Computed values

compound  functional  remark  work of separation [J/m2]
TiB2(0001) grown on ZnSiAs2(110)  r²SCAN+rVV10  this method failed a lab check: work of separation  3.41